Cu₇Ag(110) (Pmmm) by r2SCAN meta-GGA (remark: on (110), O next to Cu, H to Ag and Cu) → r2SCAN H₂O(g) dissociative chemisorption barrier 0.81 eV, activation barrier E_a for H₂O(ads) dissociation calculated with the r2SCAN functional 1.13 eV, DFT-r2SCAN transition-state energy for bond cleavage in H₂O 0.809 eV
Tb₃Co₂Ge₄(001) (C2/m) by r2SCAN meta-GGA (remark: on the Tb side of (001), with the saddle 0.81 eV below the gas) → r2SCAN H₂O(g) dissociative chemisorption barrier 0.00 eV
Hf2Ni2Pd (P4/mbm), (201) surface by r2SCAN meta-GGA (remark: on (201), with the saddle 0.79 eV below the gas) → r2SCAN H₂O(g) dissociative chemisorption barrier 0.00 eV
ErMnSi(101) (Pnma) by r2SCAN meta-GGA (remark: on (101), with the saddle 0.78 eV below the gas) → r2SCAN H₂O(g) dissociative chemisorption barrier 0.00 eV
ScHf₂Sb(110) (I4̄) by r2SCAN meta-GGA (remark: on (110), with the saddle 1.02 eV below the gas) → r2SCAN H₂O(g) dissociative chemisorption barrier 0.00 eV
CeAuZn(210) (Pnma) by r2SCAN meta-GGA (remark: on (210), with the saddle 0.42 eV below the gas) → r2SCAN H₂O(g) dissociative chemisorption barrier 0.00 eV
Ni3P-type Ta₃Ge(110) by r2SCAN meta-GGA (remark: on (110), with the saddle 0.65 eV below the gas) → r2SCAN H₂O(g) dissociative chemisorption barrier 0.00 eV
Ti3MoNi (Cmcm), (010) surface by r2SCAN meta-GGA (remark: on (010), with the saddle 0.71 eV below the gas) → r2SCAN H₂O(g) dissociative chemisorption barrier 0.00 eV
Ti3RhN (Cmcm), (130) surface by r2SCAN meta-GGA (remark: on (130), with the saddle 0.81 eV below the gas) → r2SCAN H₂O(g) dissociative chemisorption barrier 0.00 eV
Sr3Ni2Ga3 (Cmcm), (010) surface by r2SCAN meta-GGA (remark: on (010), with the saddle 0.87 eV below the gas) → r2SCAN H₂O(g) dissociative chemisorption barrier 0.00 eV
HfZrRu2 (Fm-3m), (110) surface by r2SCAN meta-GGA (remark: on (110), with the saddle 0.60 eV below the gas) → r2SCAN H₂O(g) dissociative chemisorption barrier 0.00 eV
UZrC₂(101̄4) (R3̄m) by the study of a molecule's splitting in DFT (r²SCAN, on a path from the gas that only a learned potential relaxed) (remark: on (10−14)) → r2SCAN H₂O(g) dissociative chemisorption barrier 0.00 eV
Zr₅N₂(100) (C2/c) by r2SCAN meta-GGA (remark: on the first side of (100), with the saddle 1.14 eV below the gas) → r2SCAN H₂O(g) dissociative chemisorption barrier 0.00 eV
Ta₂AlC MAX phase(0001) by r2SCAN meta-GGA (remark: on the Al side of (0001), with the saddle 0.54 eV below the gas) → r2SCAN H₂O(g) dissociative chemisorption barrier 0.00 eV
Ti₈C₃N₂(221) (C2/m) by the study of a molecule's splitting in DFT (r²SCAN, on a path from the gas that only a learned potential relaxed) (remark: on (221)) → r2SCAN H₂O(g) dissociative chemisorption barrier 0.00 eV
HfTiCu(001) (P4/nmm) by r2SCAN meta-GGA (remark: on the Ti side of (001), with the saddle 0.66 eV below the gas) → r2SCAN H₂O(g) dissociative chemisorption barrier 0.00 eV